Compound & Symmetry & Case & Theory & Remark & Result \\
\hline
Sn$_{5}$SeTe$_{4}$ & No. 12 & - & HSE & - & volume per atom 31.1 Å³/atom \\
NaYO2 & P63/mmc & - & r²SCAN & - & softest optical mode frequency at q = 0 (negative if unstable) 37.13 cm^-1; relative permittivity ε$_{r}$ (electronic contribution, averaged over directions) 3.333; static refractive index n(0) averaged over directions 1.826; refractive index difference n$_{e}$ − n$_{o}$ -0.208 \\
Au$_{2}$AgAl & No. 12 & cell parameters taken from Au$_{2}$AgZn & SevenNet-0 (machine-learned potential) & doubtful: it relaxed to a cell whose proportions differ from the given one's by over 8% & softest optical mode frequency at q = 0 (negative if unstable) 68.75 cm^-1 \\
SrPb$_{2}$Bi & No. 123 & (110) in-plane biaxial strain of -0.8% & LDA & - & volume per atom 29.2 Å³/atom \\
RbBe$_{2}$F$_{5}$ & No. 5 & - & HSE & - & computed E$_{gap}$ 9.61 eV \\
ScZn$_{2}$Al$_{3}$ & No. 191 & - & PET-OMat-S (machine-learned potential) & - & C44 23.32 GPa; Poisson's ratio (Voigt–Reuss–Hill average) 0.325; polycrystalline longitudinal sound velocity 5.328 km/s; polycrystalline transverse sound velocity 2.714 km/s; Debye temperature from elastic constants 348.3 K \\
Sc3FeO & Pm-3m & -1.5% biaxial strain in the (111) plane & AM05 & - & DOS within ~0.2 eV of E$_{F}$ 1.182 states/eV per atom; spin polarization around the Fermi energy 16.09 %; largest atomic spin magnetic moment 2.255 μ_B \\
Pb3SnTi2O9 & P4mm & - & HISS & - & computed E$_{gap}$ 3.18 eV \\